Simulation summary

* V2RuGe [Ama2], (100) surface: DFT (r2SCAN) surface energy 2.25 J/m2
* Lu2FeAl3 [R-3m], (21-31) facet: DFT (r2SCAN) surface energy 1.59 J/m2
* SrRh3Zn2 [P6/mmm], (21-31) surface: r2SCAN+rVV10 surface energy 1.76 J/m2
* Ca5Si2N6 [C2/m], (11-2) facet: DFT (r2SCAN) surface energy 1.02 J/m2
* Ni2SbAsO6 [P-1], (10-1) facet: r2SCAN+U+rVV10 surface energy 1.05 J/m2
* Ti3SnC4 [Pm-3m], (211) facet: DFT (r2SCAN) surface energy 1.34 J/m2
* La2GeS [I41/amd], (001) facet: r2SCAN+rVV10 surface energy 0.79 J/m2
* TiNb3N4 [Pm-3m], (100) facet: DFT (r2SCAN) surface energy 1.24 J/m2
* Sc5Te3 [Pnma], (011) facet: DFT (r2SCAN) surface energy 0.66 J/m2
* Ta3Tc [P4/mmm], (102) surface: DFT (r2SCAN) surface energy 2.88 J/m2
* InSn2As [I-42d], (101) facet: r2SCAN+rVV10 surface energy 0.64 J/m2
* HfSe2S [P21/m], (201) surface: r2SCAN+rVV10 (remark: perhaps lowered by a distortion) surface energy 0.37 J/m2
* Hf4NiRh [F-43m], (311) surface, no spin: DFT (r2SCAN) surface energy 2.14 J/m2
* Fe4AlSi3 [R3], (11-20) facet: DFT (r2SCAN) surface energy 2.12 J/m2
* Zn8CrTa15N32 [P1], (001) facet: DFT (r2SCAN) (remark: may be polar) surface energy 1.56 J/m2
* La3PtI3 [I4132], (100) facet: r2SCAN+rVV10 surface energy 0.54 J/m2
* La3Ru [Pnma], (031) facet: DFT (r2SCAN) (remark: perhaps lowered by a distortion) surface energy 0.69 J/m2
* LiSmS2 [I41/amd], (101) facet: DFT (r2SCAN) surface energy 0.53 J/m2
* Ba3Ge5 [Cmcm], (100) surface: DFT (r2SCAN) surface energy 0.63 J/m2
* ScInTe3 [R3m], (11-20) facet: r2SCAN+rVV10 surface energy 0.59 J/m2
* BeSiAsP [Cc], (110) surface: r2SCAN+rVV10 surface energy 1.32 J/m2
* AlSb15Br48 [Cm], (110) facet: r2SCAN+rVV10 surface energy 0.17 J/m2
* B20 ReSi, (321) facet: DFT-PBEsol surface energy 2.82 J/m2
* PaOs [Cmcm], (111) facet: DFT (r2SCAN) surface energy 1.58 J/m2
* D019 WIr3 [P63/mmc], (0001) surface: DFT-PBEsol surface energy 2.96 J/m2
* SrMgF4 [P21], (100) surface: DFT (r2SCAN) surface energy 0.45 J/m2
* BeIn2SiN4 [I-42m], (102) facet: DFT (r2SCAN) surface energy 1.62 J/m2
* Tb3ThC2 [R-3m], (0001) facet: vdW-DF3-opt2 surface energy 0.78 J/m2
* Ca3Ni4Ga4 [I-43m], (110) facet, spin-unpolarized: DFT (r2SCAN) surface energy 1.33 J/m2
* YPd2Ga [Pnma], (001) facet: DFT (r2SCAN) surface energy 1.37 J/m2
* LuZnFeO4 [R3m], (0001) facet: r2SCAN+U (remark: may be polar) surface energy 1.39 J/m2
* LaNiCuSn2 [P4/nmm], (112) surface, no spin: DFT (r2SCAN) surface energy 1.08 J/m2